Computed values

[Boltzmann equation in PET-MAD (on a structure that the potential relaxed and DFT didn't)] SD-Li2PO2N, temperature: 300: κ-weighted median phonon MFP (MLIP, BTE, 300 K) = 52.9 nm
[Boltzmann equation in PET-MAD (on a structure that the potential relaxed and DFT didn't)] Ta2SrS4 [Imm2, no. 44], temperature: 300: κ-weighted median phonon MFP (MLIP, BTE, 300 K) = 67.2 nm
[Boltzmann equation in PET-OMAD (on a structure that the potential relaxed and DFT didn't)] Al2BaF8 [C2/m, no. 12], temperature: 300: κ-weighted median phonon MFP (MLIP, BTE, 300 K) = 1.8 nm
[Boltzmann equation in PET-OMat (on a structure that the potential relaxed and DFT didn't)] MgAgAs-type PtTiGe, temperature: 300: κ-weighted median phonon MFP (MLIP, BTE, 300 K) = 130.7 nm
[Boltzmann equation in PET-MAD (on a structure that the potential relaxed and DFT didn't)] zincblende MgTe, temperature: 300: κ-weighted median phonon MFP (MLIP, BTE, 300 K) = 181.5 nm
[Boltzmann equation in PET-MAD (on a structure that the potential relaxed and DFT didn't)] SrCa2Bi2 [P-3m1], temperature: 300: κ-weighted median phonon MFP (MLIP, BTE, 300 K) = 28.1 nm
[Boltzmann equation in PET-OMat (on a structure that the potential relaxed and DFT didn't)] GaNiPa [F-43m, no. 216], temperature: 300: κ-weighted median phonon MFP (MLIP, BTE, 300 K) = 50.3 nm
[Boltzmann equation in PET-OMat (on a structure that the potential relaxed and DFT didn't)] Co2NiSrO6 [P-31m, no. 162], temperature: 300: κ-weighted median phonon MFP (MLIP, BTE, 300 K) = 18.1 nm
[Boltzmann equation in PET-OMAD (on a structure that the potential relaxed and DFT didn't)] ZnNaP [P6_3/mmc, no. 194], temperature: 300: κ-weighted median phonon MFP (MLIP, BTE, 300 K) = 8.9 nm
[Boltzmann equation in PET-OMAD (on a structure that the potential relaxed and DFT didn't)] TaBiO4 [C2/c, no. 15], temperature: 300: κ-weighted median phonon MFP (MLIP, BTE, 300 K) = 13.1 nm
[Boltzmann equation in PET-MAD (on a structure that the potential relaxed and DFT didn't)] SrTe2 [I4/mcm], temperature: 300: κ-weighted median phonon MFP (MLIP, BTE, 300 K) = 18.1 nm
[Boltzmann equation in PET-OMAD (on a structure that the potential relaxed and DFT didn't)] KCuO2 [Cmcm], temperature: 300: κ-weighted median phonon MFP (MLIP, BTE, 300 K) = 6.4 nm
[Boltzmann equation in PET-MAD, on a structure that the potential relaxed and DFT didn't] La4GeAs2I2 [P-3m1, no. 164], temperature: 300: κ-weighted median phonon MFP (MLIP, BTE, 300 K) = 18.7 nm
[Boltzmann equation in PET-MAD (on a structure that the potential relaxed and DFT didn't)] InNaS2 [R-3m, no. 166], temperature: 300: κ-weighted median phonon MFP (MLIP, BTE, 300 K) = 13.5 nm
[Boltzmann equation in PET-MAD (on a structure that the potential relaxed and DFT didn't)] Sr2AgNaO4 [P4/mmm, no. 123], temperature: 300: κ-weighted median phonon MFP (MLIP, BTE, 300 K) = 9.2 nm
[Boltzmann equation in PET-MAD (on a structure that the potential relaxed and DFT didn't)] In2Zn2Te5 [Imm2, no. 44], temperature: 300, grain: 50: κ-weighted median phonon MFP (MLIP, BTE, 300 K) = 30.8 nm, κ_l,avg (grain size 50 nm, 300 K, MLIP-BTE) = 1.5 W/mK
[Boltzmann equation in PET-MAD (on a structure that the potential relaxed and DFT didn't)] AuNa2P [Cmcm, no. 63], temperature: 300: κ-weighted median phonon MFP (MLIP, BTE, 300 K) = 7.5 nm
[Boltzmann equation in PET-MAD (on a structure that the potential relaxed and DFT didn't)] ZrHf2GeO8 [I-4, no. 82], temperature: 300: κ-weighted median phonon MFP (MLIP, BTE, 300 K) = 11.7 nm
[Boltzmann equation in PET-MAD (on a structure that the potential relaxed and DFT didn't)] HfO2 [Pbcn], temperature: 300: κ-weighted median phonon MFP (MLIP, BTE, 300 K) = 33.6 nm
[Boltzmann equation in PET-MAD (on a structure that the potential relaxed and DFT didn't)] CoCuO2 delafossite, temperature: 300: κ-weighted median phonon MFP (MLIP, BTE, 300 K) = 128.1 nm
[Boltzmann equation in PET-MAD (on a structure that the potential relaxed and DFT didn't)] LaZnAsO [R-3m], temperature: 300: κ-weighted median phonon MFP (MLIP, BTE, 300 K) = 51.0 nm
[Boltzmann equation in PET-MAD (on a structure that the potential relaxed and DFT didn't)] AuInS2 [P63/mmc], temperature: 300: κ-weighted median phonon MFP (MLIP, BTE, 300 K) = 47.8 nm
[Boltzmann equation in PET-OMAD (on a structure that the potential relaxed and DFT didn't)] rhombohedral GaF3, temperature: 300: κ-weighted median phonon MFP (MLIP, BTE, 300 K) = 19.6 nm
[Boltzmann equation in PET-MAD (on a structure that the potential relaxed and DFT didn't)] MgSeO4 [Cmcm], temperature: 300: κ-weighted median phonon MFP (MLIP, BTE, 300 K) = 23.3 nm
[Boltzmann equation in PET-MAD, on a structure that the potential relaxed and DFT didn't] IrAsTe [Pmn2_1, no. 31], temperature: 300: κ-weighted median phonon MFP (MLIP, BTE, 300 K) = 97.9 nm
[Boltzmann equation in PET-OMAD (on a structure that the potential relaxed and DFT didn't)] SrBeAsP [P21/m], temperature: 300: κ-weighted median phonon MFP (MLIP, BTE, 300 K) = 9.6 nm
[Boltzmann equation in PET-OMAD (on a structure that the potential relaxed and DFT didn't)] CuLiO2 [C2/m, no. 12], temperature: 300: κ-weighted median phonon MFP (MLIP, BTE, 300 K) = 13.7 nm
[Boltzmann equation in PET-OMat (on a structure that the potential relaxed and DFT didn't)] NaTi2Ni3Bi3 [Imm2], temperature: 300: κ-weighted median phonon MFP (MLIP, BTE, 300 K) = 51.3 nm
[Boltzmann equation in PET-MAD (on a structure that the potential relaxed and DFT didn't)] half-Heusler SnNiTh, temperature: 300: κ-weighted median phonon MFP (MLIP, BTE, 300 K) = 33.1 nm
[Boltzmann equation in PET-MAD (on a structure that the potential relaxed and DFT didn't)] ZnLuPO [P4/nmm, no. 129], temperature: 300: κ-weighted median phonon MFP (MLIP, BTE, 300 K) = 16.1 nm
[Boltzmann equation in PET-MAD (on a structure that the potential relaxed and DFT didn't)] LaRbO2 [R-3m, no. 166], temperature: 300: κ-weighted median phonon MFP (MLIP, BTE, 300 K) = 7.2 nm
[Boltzmann equation in PET-MAD (on a structure that the potential relaxed and DFT didn't)] BaGeTeO6 [P312, no. 149], temperature: 300: κ-weighted median phonon MFP (MLIP, BTE, 300 K) = 22.1 nm